Compound  Symmetry  Method  net magnetization [Bohr magnetons per atom]
hexagonal GaMo3Te3  P6_3/m  r2SCAN  0.00